Compound & Space group & System & Theory & Remark & Result \\
\hline
gaseous AsH2(NHtBu) & - & name: (tert-butylamino)arsine & G0W0@ωB97X-D3(BJ)//ωB97X-D3(BJ) & - & binding energy of occupied level 13 (counted from the highest, with levels of like energy grouped) 20.0 eV \\
gas-phase dissociative electron attachment e⁻ + Co(vtms)(CO)(NO) → Co(vtms)(NO)⁻ + CO & - & vtms: vinyltrimethylsilane & B2GP-PLYP-D3(BJ)//ωB97X-D3(BJ) & not checked against measurements & thermochemical threshold energy at 0 K 0.53 eV \\
RuAl(110), terrace coverage 1.0 F/nm² & - & etch step *RuF2 + *F → RuF3(g) (the Ru is an adatom, and takes F from the terrace), 1.00 nm² cell & rev-vdW-DF2//r2SCAN+rVV10 & not checked against measurements; a higher saddle may lie on the way; its electronic state is in doubt; r2SCAN+rVV10's magnetism here may be an artefact & activation barrier 0.90 eV; reverse barrier (from the adsorbed products) 0.09 eV \\
the reaction Al(C2H5)(hfac)* → Al(C2H5)* + hfac* on Al/Cu-terminated η2-CuAl(001) (axes b < c < a) & - & hfac: hexafluoroacetylacetonate & harmonic transition-state theory on r2SCAN+rVV10//rev-vdW-DF2 & the same calculation in rev-vdW-DF2 missed its lab check on barriers; only an estimate, as no saddle converged; further bonds break past the saddle & log10 of the forward rate constant in s⁻¹ (200 °C) -7.5; log10 of the forward rate constant in s⁻¹ (300 °C) -3.8; log10 of the forward rate constant in s⁻¹ (400 °C) -1.1; log10 of the backward rate constant in s⁻¹ (300 °C, per site at unit coverages) 8.7 \\
otherwise H-covered 2×1 surface of 3C-SiC(001) & - & reaction BH2* → BH* + H* (decomposition of an adsorbed fragment; the group's H moves to a surface Si atom that is bonded to its site) at the two atoms of one dimer (Si-BH2 and bare Si), 1.52 nm² cell & HSE06-D3(BJ)//r2SCAN+rVV10 & r2SCAN+rVV10 missed its lab check on barriers; other bonds change too; the surface rearranged as it relaxed & activation barrier 1.03 eV; reverse barrier 1.12 eV \\
HfZrO$_{4}$ & #7 & vacancy–La complex (V$_{O}$–La$_{Zr}$), on the O site with 1 Hf + 2 Zr neighbours at a mean 2.11 Å, net spin 0 μB at charge +1 and 1 μB at charge 0 & DD-r2SCAN & the host also self-traps holes; such values missed their lab check & vertical emission energy if radiative (hole capture at charge 0) 3.14 eV; vertical photoionization energy (hole release from charge +1) 5.44 eV \\
MgO & #225 & Pb-on-Mg substitution (Pb$_{Mg}$), net spin 1 μB at charge +1 and 0 μB at charge 0 & r²SCAN & such values missed their lab check & relaxation energy (charge +1, from the geometry of charge 0) 1.09 eV; Huang Rhys factor (charge +1, from the geometry of charge 0) 14; effective phonon energy (charge +1, along the +1/0 configuration coordinate) 76 meV; relaxation energy (charge 0, from the geometry of charge +1) 1.16 eV; Huang Rhys factor (charge 0, from the geometry of charge +1) 14; effective phonon energy (charge 0, along the +1/0 configuration coordinate) 79 meV \\
polar orthorhombic (Pca21) Hf$_{0.5}$Zr$_{0.5}$O$_{2}$ with Ca on 6.25% of the cation sites and compensating vacancies on 3.12% of the O sites & - & (111) film at +2% biaxial strain, one quasi-random Hf15Zr15Ca2O62 cell, uniform polarization reversal with the polar and spacer layers swapping roles & GGA-PBEsol & not checked against measurements & switching barrier 33.2 meV per formula unit; energy of the reversed state relative to the start, with the dopants left in place 28.0 meV per formula unit; spontaneous polarization (half the charge switched along c) 38.0 μC/cm² \\
ferroelectric orthorhombic HfO$_{2}$ & - & Sr–C complex (Sr$_{Hf}$–C$_{O}$), charge +1, at a 3-fold site of O, C1 symmetry, atom: the defect's C, with 2 O, 2 Hf and 1 Sr as neighbours & r²SCAN & - & single-atom (Einstein) wavenumber (stiffest axis, with all other atoms held) 900 cm-1; single-atom (Einstein) wavenumber (middle axis, with all other atoms held) 823 cm-1; single-atom (Einstein) wavenumber (softest axis, with all other atoms held) 463 cm-1 \\
step N$_{2}$H$_{4}$* + F* → NH$_{2}$NH* + HF* on Rh(111) with a preadsorbed F coverage of 9.9 nm⁻² & - & 1.01 nm² cell & r2SCAN+rVV10//rev-vdW-DF2 & the same calculation in rev-vdW-DF2 missed its lab check on clean surfaces' barriers; the slab's lower magnetic state isn't used; it binds differently on the clean surface & energy of the transition state less that on the clean surface, both relative to the gas -0.89 eV \\
SiO$_{2}$-covered Si(111) (model #2) & - & Si atom (bonded to 3 O at 1.59 to 1.89 Å and 1 Si at 2.35 Å; 3.3 Å from the defect's centre; 0.6 Å into the amorphous SiO2 from the interface) at a Si dangling bond (backed by three O) (charge +1; 1.0 Å into the amorphous SiO2 from the interface) in a stack & r2SCAN ΔSCF on HSE06 geometries & atoms' shifts narrowly missed their lab check; one small model of the interface; a final state kept from drawing electrons into an empty level; the frozen core made Si's shifts 12% too large in test molecules; includes this model's interface dipole & core-level Si 2p binding-energy shift (relative to the mean line inside the Si without the defect) 3.79 eV \\
diamond cubic Si & #227 & Pt–Bi complex (Pt$_{Si}$–Bi$_{Si}$), charge 0, spin 1/2, about Cs symmetry, nucleus: Si with 4 Si at 2.34 to 2.36 Å, 3.61 Å from the atom with the most spin, mean of 2 alike & HSE & the ground state is unsure & net spin on the atom (in its Voronoi cell) 0.023 electrons; net s spin on the atom (in its PAW sphere) 0.002 electrons; net p spin on the atom (in its PAW sphere) 0.006 electrons; net d spin on the atom (in its PAW sphere) 0.002 electrons \\
Si$_{0.5}$Ge$_{0.5}$(100)-(2×1):H with one H per dimer atom & - & N atom (in C4H13N2Si; bonded to 2 C and Si; one of 2 alike) of the adsorbed product of the step Si-H* + SiH(NMe2)3 → Si-SiH(NMe2)2* + HNMe2, coverage 0.82 per nm² & r2SCAN on r2SCAN+rVV10 geometries & one random arrangement of the alloy; the product may have lower forms & Bader charge of N (ground state) -1.56 e; Bader charge of N (with the core hole, counting its charge) -1.35 e; adsorbate's gain of Bader electrons with the core hole (which overstates the charge transfer) 0.55 \\
cubic AlSb & - & H-on-Sb substitution (H$_{Sb}$), neutral, H relaxed off the site, like an interstitial beside a vacancy, 1e20 defects/cm³ & r2SCAN + T-matrix and Boltzmann transport & this method missed its lab check; rough, as an atom is too loosely held to be harmonic & lattice thermal conductivity at 300 K (with only the defect's mass change) 31.0 W/(m K); lattice thermal conductivity at 300 K (with only the defect's force-constant change) 11.2 W/(m K) \\
amorphous In-Zn-O with In:Zn = 1:5 & - & O atom (bonded to 4 Zn; 2.79 Å from the defect) at two interstitial H from a split H2 (charge 0; as one H on metal and a hydroxyl; the metals nearest to either H are Zn at 1.6 Å, Zn at 2.4 Å, Zn at 2.5 Å, In at 2.6 Å and In at 2.7 Å) & r²SCAN & such values missed their lab check; a learned potential made the glass; includes a lasting rearrangement of the glass & quadrupole coupling C_Q of ¹⁷O -0.79 MHz; field-gradient asymmetry η 0.65 \\
amorphous Ga-Zn-O with Ga:Zn = 1:2 & - & O atom (bonded to 2 Ga and 1 Zn; 3.00 Å from the defect) at an O vacancy (charge +2; the missing O was bonded to 1 Ga and 2 Zn; nearest metals Zn at 2.1 Å, Zn at 2.1 Å, Ga at 2.5 Å, Zn at 2.9 Å and Zn at 3.3 Å) & HSE06 on r2SCAN geometries & such values missed their lab check; a learned potential made the glass; includes a lasting rearrangement of the glass & quadrupole coupling C_Q of ¹⁷O 5.84 MHz \\